First-principles data

compound  symmetry  case  expt.  theory  remark  result
cubic Tl₃TaS₄  I4̄3m  gap: HSE06, wavelength: 589, thickness: 500  -  an independent-particle absorption spectrum (r2SCAN+rVV10, shifted to HSE06's gap)  -  calculated height of the onset of absorption above the band gap 0.20 eV; spread of the onset of absorption between polarisations 0.00 eV; absorption coefficient at 589 nm 0.00 per μm; limiting solar efficiency of a film 500 nm thick 1.6 %; Abbe number 9.6
Sn2Sb2Te5  P-3m1  gap: HSE06, wavelength: 589, thickness: 500  -  an independent-particle absorption spectrum (r2SCAN+rVV10, shifted to HSE06's gap)  -  calculated height of the onset of absorption above the band gap 0.10 eV; spread of the onset of absorption between polarisations 0.06 eV; absorption coefficient at 589 nm 117.36 per μm; limiting solar efficiency of a film 500 nm thick 11.6 %; refractive index at 589 nm 3.84; birefringence at 589 nm 0.440
monoclinic dysprosium(III) oxide  C2/m  gap: HSE06, wavelength: 589, thickness: 500  refractive index 2.035 (B, at 589 nm)  an independent-particle absorption spectrum (PBE, shifted to HSE06's gap)  4f levels left out  calculated height of the onset of absorption above the band gap 0.24 eV; spread of the onset of absorption between polarisations 0.26 eV; absorption coefficient at 589 nm 0.00 per μm; limiting solar efficiency of a film 500 nm thick 0.0 %; refractive index at 589 nm 2.04; birefringence at 589 nm 0.042
CsTaB2O6  Amm2  gap: HSE06, wavelength: 589, thickness: 500  -  an independent-particle absorption spectrum (r2SCAN, shifted to HSE06's gap)  -  calculated height of the onset of absorption above the band gap 0.59 eV; spread of the onset of absorption between polarisations 0.19 eV; absorption coefficient at 589 nm 0.00 per μm; limiting solar efficiency of a film 500 nm thick 0.0 %; refractive index at 589 nm 1.80; birefringence at 589 nm 0.047
KAcSn2O6  I-42m  gap: HSE06, wavelength: 589, thickness: 500  -  an independent-particle absorption spectrum (r2SCAN+rVV10, shifted to HSE06's gap)  -  calculated height of the onset of absorption above the band gap 0.63 eV; spread of the onset of absorption between polarisations 0.04 eV; absorption coefficient at 589 nm 0.00 per μm; limiting solar efficiency of a film 500 nm thick 0.4 %; refractive index at 589 nm 2.00; birefringence at 589 nm 0.011
triclinic (C₄H₆O₂)(Br₂)  P1̄  gap: HSE06, wavelength: 589, thickness: 500  -  an independent-particle absorption spectrum (r2SCAN+D4, shifted to HSE06's gap)  -  calculated height of the onset of absorption above the band gap 0.05 eV; spread of the onset of absorption between polarisations 0.86 eV; absorption coefficient at 589 nm 0.00 per μm; limiting solar efficiency of a film 500 nm thick 1.7 %; refractive index at 589 nm 1.95; birefringence at 589 nm 0.856
orthorhombic Tl₂InBr₃  Cmcm  gap: HSE06, wavelength: 490, thickness: 500  -  an independent-particle absorption spectrum (r2SCAN+rVV10, shifted to HSE06's gap)  -  calculated height of the onset of absorption above the band gap 0.04 eV; refractive index at 490 nm 2.86; birefringence at 490 nm 0.282
rhombohedral RbRuBr₆  R3̄m  gap: HSE06, wavelength: 589, thickness: 500  -  an independent-particle absorption spectrum (r2SCAN+rVV10, shifted to HSE06's gap)  -  calculated height of the onset of absorption above the band gap 0.25 eV; spread of the onset of absorption between polarisations 0.11 eV; absorption coefficient at 589 nm 26.55 per μm; limiting solar efficiency of a film 500 nm thick 21.5 %; refractive index at 589 nm 1.97; birefringence at 589 nm 0.594